Simulation summary

orthorhombic Pd$_2$CuAl (#65) by LDA (VWN) => density of states N(E) averaged over approximately E$_F$ ± 0.2 eV 0.285 states/eV per atom, average band velocity magnitude at E$_F$ 7.638 10⁵ m/s
tetragonal LaY$_2$Cd (#123) by WC => density of states N(E) averaged over approximately E$_F$ ± 0.2 eV 1.444 states/eV per atom, average band velocity magnitude at E$_F$ 2.404 10⁵ m/s
orthorhombic V$_3$Cu (#65), on the lattice of V3Pd by MS2 => density of states N(E) averaged over approximately E$_F$ ± 0.2 eV 1.100 states/eV per atom, average band velocity magnitude at E$_F$ 2.654 10⁵ m/s
tetragonal MgTaCo$_2$ (#123), +1.6% biaxial strain in the (001) plane by r²SCAN => density of states N(E) averaged over approximately E$_F$ ± 0.2 eV 0.502 states/eV per atom, average band velocity magnitude at E$_F$ 3.793 10⁵ m/s, spin polarization near the Fermi level 27.88 %, maximum spin magnetic moment on a single atom 1.053 μ_B, strain energy 7.221 meV/atom, mean in-plane stress (negative in compression) 4.936 GPa
Cu2In2Sn (P-3m1), on the lattice of Rh2In2Sn by LDA => density of states N(E) averaged over approximately E$_F$ ± 0.2 eV 0.338 states/eV per atom
tetragonal Zr$_2$AlIn (#139), on the lattice of Zr2ZnIn by LDA => density of states N(E) averaged over approximately E$_F$ ± 0.2 eV 0.668 states/eV per atom, average band velocity magnitude at E$_F$ 4.459 10⁵ m/s
tetragonal Nb$_2$Pt (#140), at 6 GPa by r2SCAN+SOC => density of states N(E) averaged over approximately E$_F$ ± 0.2 eV 0.835 states/eV per atom
TaNb5 (Cmmm), on the lattice of TaMo5 by GGA-PBEsol => density of states N(E) averaged over approximately E$_F$ ± 0.2 eV 1.284 states/eV per atom
hexagonal SnSi$_3$ (#187) by GGA-PBEsol => density of states N(E) averaged over approximately E$_F$ ± 0.2 eV 0.120 states/eV per atom
MgZr3 (I4/mmm), -0.75% biaxial strain in the (001) plane by r2SCAN+D3(BJ) (remark: doubtful: the average over energy may be far from the value at the Fermi level itself, and can even change the other way) => density of states N(E) averaged over approximately E$_F$ ± 0.2 eV 0.746 states/eV per atom
C54 TiGe$_2$, -1% biaxial strain in the (001) plane by HSE03 => density of states N(E) averaged over approximately E$_F$ ± 0.2 eV 0.306 states/eV per atom, strain energy 2.037 meV/atom, mean in-plane stress (negative in compression) -2.173 GPa
YAgGa2Al (I-4m2) by GGA-PBEsol => density of states N(E) averaged over approximately E$_F$ ± 0.2 eV 0.209 states/eV per atom, Voigt–Reuss–Hill shear modulus 55.46 GPa, E$_{VRH}$ 138.7 GPa, single-crystal elastic constant C11 153.0 GPa, single-crystal elastic constant C12 53.42 GPa, single-crystal elastic constant C13 60.35 GPa
Ca2Pt3Zn (R-3m) by r2SCAN+SOC => density of states N(E) averaged over approximately E$_F$ ± 0.2 eV 0.293 states/eV per atom
tetragonal Ti$_4$ZrN$_4$ (#87), -3% biaxial strain in the (001) plane by HSE (remark: doubtful: the average over energy may be far from the value at the Fermi level itself, and can even change the other way) => density of states N(E) averaged over approximately E$_F$ ± 0.2 eV 0.393 states/eV per atom
orthorhombic MoAl (#63) by HISS => density of states N(E) averaged over approximately E$_F$ ± 0.2 eV 0.572 states/eV per atom, average band velocity magnitude at E$_F$ 4.461 10⁵ m/s
Heusler ZrPd$_2$Al (#225), +3% biaxial strain in the (001) plane by SCAN => density of states N(E) averaged over approximately E$_F$ ± 0.2 eV 0.627 states/eV per atom, average band velocity magnitude at E$_F$ 4.157 10⁵ m/s, strain energy 11.53 meV/atom, mean in-plane stress (negative in compression) 3.848 GPa
tetragonal PrRhSi (#129) by EV93 => density of states N(E) averaged over approximately E$_F$ ± 0.2 eV 3.598 states/eV per atom, spin polarization near the Fermi level 82.74 %, maximum spin magnetic moment on a single atom 2.046 μ_B
ScPdCoIn (F-43m) by rSCAN => density of states N(E) averaged over approximately E$_F$ ± 0.2 eV 0.346 states/eV per atom, average band velocity magnitude at E$_F$ 5.713 10⁵ m/s, spin polarization near the Fermi level 31.20 %, maximum spin magnetic moment on a single atom 1.481 μ_B
monoclinic Ca$_2$PdSn$_3$ (#8) by r2SCAN+SOC => density of states N(E) averaged over approximately E$_F$ ± 0.2 eV 0.372 states/eV per atom
trigonal ZrTaSnS$_6$ (#156), on the lattice of ZrTaSnSe6 by r2SCAN+D3(BJ) => density of states N(E) averaged over approximately E$_F$ ± 0.2 eV 0.312 states/eV per atom
rhombohedral Hf$_2$V$_3$Cu (#166), on the lattice of Hf2V3Pt by HSEsol+SOC => density of states N(E) averaged over approximately E$_F$ ± 0.2 eV 0.849 states/eV per atom
hexagonal MoP (#187) by GGA-PBEsol => density of states N(E) averaged over approximately E$_F$ ± 0.2 eV 0.388 states/eV per atom, average band velocity magnitude at E$_F$ 6.255 10⁵ m/s, Drude ħω_p (rms average over x, y and z) 5.564 eV, intraband plasma frequency ω$_p$ (E ∥ ab) 5.273 eV, bare c-axis plasma frequency ω$_p$,c 6.105 eV, ρ$_{0λ}$ averaged over transport directions 11.03 10⁻¹⁶ Ω m²
rhombohedral Ni$_3$C, +2.4% biaxial strain in the (0001) plane by rev-vdW-DF2 => density of states N(E) averaged over approximately E$_F$ ± 0.2 eV 0.646 states/eV per atom, strain energy 8.630 meV/atom, mean in-plane stress (negative in compression) 5.843 GPa
orthorhombic Mo$_3$VSi$_4$ (#47) by GGA-PBEsol => density of states N(E) averaged over approximately E$_F$ ± 0.2 eV 0.700 states/eV per atom
cubic TiIr$_2$Ga (#225) by rev-vdW-DF2 => density of states N(E) averaged over approximately E$_F$ ± 0.2 eV 1.334 states/eV per atom, average band velocity magnitude at E$_F$ 1.774 10⁵ m/s
tetragonal Ba$_2$CuZnO$_4$ (#123) by HSE => density of states N(E) averaged over approximately E$_F$ ± 0.2 eV 0.071 states/eV per atom
hexagonal Mg$_2$Si (#189) by TM => density of states N(E) averaged over approximately E$_F$ ± 0.2 eV 0.237 states/eV per atom
hexagonal NaPt$_3$B (#191) by LDA => density of states N(E) averaged over approximately E$_F$ ± 0.2 eV 0.292 states/eV per atom
orthorhombic Ag$_4$Zn$_2$InGa (#65), +1.5% uniaxial strain along [001], other dimensions held by HSE => density of states N(E) averaged over approximately E$_F$ ± 0.2 eV 0.253 states/eV per atom
Hf2TaSe4Te2 (P3m1), -1% uniaxial strain along [1-100] by HSEsol+SOC => density of states N(E) averaged over approximately E$_F$ ± 0.2 eV 0.304 states/eV per atom
orthorhombic HfMoB$_2$ (#38) by OFR2 => density of states N(E) averaged over approximately E$_F$ ± 0.2 eV 0.149 states/eV per atom
Y2CoGe3 (Cm) by r²SCAN => density of states N(E) averaged over approximately E$_F$ ± 0.2 eV 0.514 states/eV per atom, Drude ħω_p (rms average over x, y and z) 2.830 eV, ρ$_{0λ}$ averaged over transport directions 22.27 10⁻¹⁶ Ω m²